First-principles data

the decomposition of adsorbed Al(N(CH3)2)3Cl to adsorbed Al(N(CH3)2)3 and adsorbed Cl on IrAl(110) terminated by both Al and Ir was studied in harmonic transition-state theory on rev-vdW-DF2 (remark: this method missed its lab check on barriers), where its log10 of the forward rate coefficient in s⁻¹ at 200 °C equals 2.2, its log10 of the forward rate coefficient in s⁻¹ at 300 °C equals 4.1, its log10 of the forward rate coefficient in s⁻¹ at 400 °C equals 5.5 and its log10 of the backward rate constant in site⁻¹ s⁻¹ at 300 °C and unit coverages equals 0.6.
Within PBEsol ΔSCF on r2SCAN geometries, P on Si's site in Si2N2O in Cmc21 (charge +1, atom: Si with 1 O at 1.69 Å and 3 N at 1.71 to 1.72 Å, 3.2 Å from the defect) (remark: such values missed their lab check; the frozen core may make Si's shifts 10 to 20% too large) is found to have a Si 2p XPS chemical shift relative to the defect-free host of 0.91 eV.
Within r2SCAN+rVV10, CH4 on hydroxylated wz-ZnO(0001) with 5.6 nm⁻² bridging OH (adsorbed without dissociation, 0.92/nm²) (remark: not checked against measurements; the slab has an unscreened polarization field) is found to have an adsorption energy (negative if bound) of -0.24 eV.
Within r²SCAN, a Zn atom (with a share of the trapped electrons; neighbours O at 1.95 and 1.99 Å; nearest metal Zn at 2.39 Å; 1.36 Å from the defect) at an O vacancy (charge 0; the missing O was bonded to 4 Zn; nearest metals Zn at 1.4 Å, Zn at 1.9 Å, Zn at 1.9 Å, Ga at 3.3 Å and Zn at 3.5 Å) in amorphous oxide of Ga and Zn in the atomic ratio 1:5 (remark: such values missed their lab check; a learned potential made the glass) is found to have a ⁶⁷Zn NMR quadrupolar coupling parameter C_Q of 39.5 MHz and a ηQ of 0.77.
Within r2SCAN+rVV10, Ca/Ta co-substituted rutile TiO2 (1 Ca and 2 Ta per 8 f.u., each replacing one Ti) (most stable configuration found, cell and ions fully relaxed, Cm symmetry, ideal rutile axes (a ≤ b)) (remark: not checked against measurements) is found to have a lattice parameter along the a axis of 4.700 Å, a lattice constant b of 4.700 Å, a lattice parameter c of 3.053 Å, a V/f.u. of 33.70 Å^3 and a max(abs(α − 90°), abs(β − 90°), abs(γ − 90°)) of 1.5 degrees.
Within CCSD(T)//ωB97X-D3(BJ), the Ge(NH2)3⁻ + F dissociation channel of electron attachment to an isolated GeF(NH2)3 molecule (remark: not checked against measurements) is found to have a reaction threshold energy from thermochemistry at 0 K of 4.15 eV.
The C(N)-V(N) associate in wurtzite AlN in #186 (charge -1, spin 1/2, about Cs symmetry, nucleus: Al with 3 N at 1.90 to 1.95 Å, with the most spin, mean of 2 alike) was studied in HSE (remark: the isotropic part lacks core polarization), where its aluminum-27 A-tensor principal value closest to zero equals 148 MHz, its intermediate-magnitude principal component of A(²⁷Al) equals 150 MHz and its principal ²⁷Al hyperfine coupling of largest magnitude equals 195 MHz.
the bond scission of adsorbed CHCCHCHCC that gives CCCHCHCC* and H* on molybdenum (111) was studied in rev-vdW-DF2 (remark: this method missed its lab check), where its forward activation barrier from the adsorbed reactant equals 0.54 eV.
Within r2SCAN-D4/SMD//B3LYP-D4, the aqueous-phase reaction of HF2⁻ with SiH2(OH)-SiH2SiH3 (Si cluster model) that breaks the Si-Si bond (3 extra explicit H2O, [etchant] = 1 M, associative pathway) (remark: this method missed its lab check) is found to have a G(reactant complex) − G(separated reactants) at 25 °C of 14.1 kJ/mol, a ΔG‡(TS1) vs. separated reactants (Si–F formation, 25 °C) of 47.3 kJ/mol, a ΔG of the first intermediate (adduct) vs. separated reactants at 25 °C of 30.6 kJ/mol, a Gibbs free energy of TS2 (Si–Si bond cleavage) relative to the separated reactants at 25 °C of 52.6 kJ/mol, a Gibbs free energy of the second intermediate (bond cleaved, new group on the central atom) relative to the separated reactants at 25 °C of 35.8 kJ/mol and a free energy of the third transition state (2 hydrogen transfers) relative to the isolated reactants at 25 °C of 35.8 kJ/mol.
The initial uptake of MoO2Cl2 after the inhibitor CF3COOH (100 Pa; a layer with a one-molecule gap in each cell wherever it stays) on bare Mo(110) vs. amorphous Si3N4 (4.3 nm⁻² NH2, 4.3 nm⁻² NH) (P_prec = 10 Pa) was studied in transition-state theory on r2SCAN+rVV10 (no better than guessing on published processes) (remark: this method missed its lab check on sticking probabilities; first steps on ideal surfaces, not a film's selectivity; one patch of a glass that a learned potential made; the slab has a lower form; this approach missed its lab check on selectivity; uptake on Mo(110) is rough; uptake on Si3N4 may be too high), where its log10 of the Mo(110)/Si3N4 uptake rate ratio at 250 °C equals 6.3.
Within r2SCAN+rVV10, the reaction PhPO3H2 → C6H6O3P* + H* (by O-H scission, opening one of the surface's Si-O bonds; PhPO3H2 = phenylphosphonic acid) on amorphous SiO2 with 4.1 OH per nm² (1.45 nm² cell) (remark: not checked against measurements; one patch of a glass that a learned potential made; the slab has a lower form) is found to have an adsorbed-product state energy with respect to the isolated reactants (with annealing of the surface) of -1.33 eV.
Within r2SCAN ΔSCF on r2SCAN+rVV10 geometries, a Cl atom (in CH3Cl2Si; bonded to Si, and to Ru of the surface; one of 2 alike) of reacted SiMeCl3 (split into CH3Cl2Si (on Ru) and Cl (on Ru)) on bare Ru(0001) (coverage 0.99 per nm²) (remark: its lab check passed, but had no case like this; other products may be lower) is found to have a BE(Cl 2p3/2) relative to the Fermi edge with single-line experimental calibration of 199.13 eV.
the gas-phase reaction TeCl2 + NH3 → TeCl(NH2) + HCl was studied in ωB97M-V//PBE0-D3(BJ) (remark: not checked against measurements), where its enthalpy change of the reaction at 298 K equals 31.2 kJ/mol, its Gibbs energy change on reaction at 298 K and 1 bar equals 32 kJ/mol, its Gibbs energy change on reaction at 500 K and 1 bar equals 33 kJ/mol and its Gibbs energy change on reaction at 700 K and 1 bar equals 32 kJ/mol.
a 3-atom Ni cluster on bare Ge(100), with buckled dimers (p(2×2)) (lowest form found, including any reaction with the surface) was studied in rev-vdW-DF2 (remark: the same calculation in r2SCAN+rVV10 missed its lab check; an atom lies within the surface; it reacts with the surface, and a lower structure may well be missing; the program warned about an electronic state), where its cohesive energy per atom of the adsorbed cluster, including its bonding to the surface, vs. free atoms (positive = bound) equals 4.46 eV.
Within r2SCAN with an RPA correction, the intrinsic stacking fault on (111) in C in Fd-3m is found to have a planar fault energy of 304 mJ/m².
Within GGA-PBEsol, (Mg, Zr)-codoped w-Al0.75Sc0.25N with Mg on 2.08% and Zr on 2.08% of cation sites (zero external stress, random alloy modelled by one Al34Sc12ZrMgN48 SQS) is found to have an ε⊥^S (static, E ⊥ c) of 9.79 and a κ33 (static, fixed strain) of 13.20.
Within rev-vdW-DF2//r2SCAN+rVV10, the reaction Ru(tmm)(CO)3 → Ru(tmm)(CO)2* + CO* (Ru(tmm)(CO)3 = tricarbonyl(trimethylenemethane)ruthenium) at a full inhibitor layer of trimethoxy(propyl)silane (bound by Si(nPr)(OMe)3 → SiC5H13O2* + CH2O* + ½ H2; 2.0 per nm²) on clean W(110) (1.48 nm² supercell) (remark: not checked against measurements; other bonds change too; the inhibitors move aside, over an unknown barrier; the top may be a constrained point on the way into the layer) is found to have an energy of the transition state with respect to the separated reactants of 1.59 eV and a TS energy on the inhibited surface relative to that on the uninhibited surface, each at its best site of 6.51 eV.
the gas-phase dissociative ionization e⁻ + AlMe3(CO) → AlMe2(CO) + CH3⁺ + 2 e⁻ was studied in CCSD(T)//ωB97X-D3(BJ) (remark: not checked against measurements), where its reaction threshold energy from thermochemistry at 0 K equals 12.96 eV.
Within r2SCAN with HSE06 band edges, the point defect F(Ge) in zinc blende GeSi in #216 is found to have a 0–0 transition energy for hole capture starting from charge state -1 of 0.59 eV.
gaseous BBr2Cl was studied in ωB97X-D3(BJ), where its total dipole moment equals 0.04 D.
The reaction Hacac → C5H7O2* + H* (by C-H scission, with further changes of bonds; Hacac = acetylacetone (enol)) on clean Pt(111) (1.07 nm² supercell) was studied in r2SCAN+rVV10 (remark: not checked against measurements; its electronic state is in doubt; other bonds change too), where its final-state energy with products adsorbed, relative to reactants at infinite separation equals -1.80 eV.
rutile TiO2 with 2 Al for Ti and 1 O vacancy in 16 formula units (lowest arrangement found, (110) film strained 50% of the way to the lattice of RuO2, space group Cm, the ideal rutile cell's axes a ≤ b) was studied in GGA-PBEsol (remark: the same calculation in PBEsol on the r2SCAN+rVV10 structure missed its lab check; the rutile cell can't hold a distortion that may lower it; for one orientation of the dopants), where its aa component of the electronic dielectric tensor equals 6.23, its ε∞ along b equals 6.23 and its optical-frequency dielectric constant for E ∥ c equals 7.28.
nitrogen atom replacing tellurium in a free-standing 2H-WTe2 monolayer was studied in r2SCAN+rVV10 with spin–orbit coupling (remark: such values missed their lab check), where its acceptor level (0/−1) above Ev equals 0.29 eV, its acceptor level (0/−1) below Ec equals 0.57 eV and its (0/-1) transition level referenced to vacuum equals -4.30 eV.
Within ωB97M-V/SMD//B3LYP-D4 with 12 explicit outer waters, [WO2(C2H3O2)2(OH)2]²⁻(aq) (octahedral, singlet, ligand bound by 2 carboxyl O; ligand, in any protonation state: acetate) is found to have a Σq_IAO(outer H2O) of -0.56 e.